Crystal & Space group & Theory & Volume [Å³/atom] \\
\hline
Al6 Cu1 Pt4 Rh1 & I4/mmm & PET-OMat-S (machine-learned potential) & 14.5 \\
Al4 Ga3 La1 & P4/mmm & vdW-DF-cx & 20.1 \\